- CdMnPI (space group Cm), +1% biaxial strain in the (001) plane: optB86b-vdW density of states N(E) averaged over approximately E_F ± 0.4 eV 0.419 states/eV per atom, largest local magnetic moment (spin contribution) 3.230 μB
- orthorhombic VNb2TaO8 (space group Cmm2): PET-OMat-S (machine-learned potential) cell volume per atom 12.1 Å³/atom
- orthorhombic NbVN2 (space group Pmm2): r²SCAN unit-cell parameter a 2.769 Å, lattice constant b 2.860 Å, c-axis length 4.922 Å, crystal density 7.320 g cm⁻³, mean distance to the closest neighbouring atom 2.132 Å
- tetragonal Rb2ScAgCl6 (space group P4/mmm), ε = +3% along [110], all other strain components zero: SevenNet-l3i5 (machine-learned potential) strain energy 2.205 meV/atom, applied uniaxial stress (σ > 0 for tension) 0.749 GPa
- Hf2VC3 (space group P21/m): PET-OMat-S (machine-learned potential) formation energy -0.75 eV per atom
- Pt3Zn3In2 (space group Pmm2): PET-OMAD-S (machine-learned potential) formation energy -0.32 eV per atom
- trigonal HgZn5S6 (space group P3m1): GGA-PBE reciprocal of the direction-averaged inverse hole effective mass 0.490 m_e
- trigonal AgCuAl (space group P3m1), at 3 GPa: r²SCAN cell volume per atom 14.4 Å³/atom
- trigonal BeCl2 (space group P-3m1), uniaxially strained by +1.6% along [1-100]: PET-OMAD-S+D3(BJ) (machine-learned potential) strain energy 1.176 meV/atom, applied uniaxial stress (σ > 0 for tension) 1.404 GPa
- Cd2Zn3S5 (space group R3m), -3% biaxial strain in the (11-20) plane: GGA-PBEsol reciprocal of the direction-averaged inverse hole effective mass 0.420 m_e, strain energy 13.68 meV/atom, average in-plane normal stress (+ tensile, − compressive) -3.176 GPa
- hexagonal WC (space group P-6m2): LDA ρ_0 × λ (∥ c) 27.34 10⁻¹⁶ Ω m²
- orthorhombic Ge2SSe (space group Pmn21): rev-vdW-DF2 m_e* 0.28 m_e